Calculated properties

We ran PBEsol on the (10-10) surface plane of Ir2Cr [P-62m] (18.5 Å thick) and found that its surface energy is 2.98 J/m2.
When the (001) surface plane of GaPtBa [P2_13] (6.8 Å thick) is calculated with PET-OMat-S (machine-learned potential), the surface energy is 0.64 J/m2.
When the (100) surface plane of GaPd2LaGe [P4/nmm] (6.5 Å thick) is calculated with HSE06 (remark: doubtful: it includes the strain energy of another functional's geometry), the surface energy is 1.19 J/m2.
We ran r2SCAN on the (110) surface plane of Nb2LaO6 [C2/m] (11.0 Å thick) and found that its surface energy is 0.75 J/m2.
When the (110) surface of TiCo2Al3 [P4/mmm] (6.0 Å film) is calculated with MACE-MPA-0 (machine-learned potential), the surface energy is 1.88 J/m2.
When the (11-20) surface plane of AlBN2 [R3m] (7.1 Å thick) is calculated with vdW-DF-cx (remark: doubtful: it includes the strain energy of another functional's geometry), the surface energy is 1.91 J/m2.
When the (11-20) surface plane of Al2CuAg2 [R3m] (4.3 Å thick) is calculated with r2SCAN, the surface energy is 1.17 J/m2.
We ran HSEsol on the (010) surface plane of CuSbTe [Pnma] (8.6 Å thick) (remark: doubtful: it includes the strain energy of another functional's geometry) and found that its surface energy is 0.50 J/m2.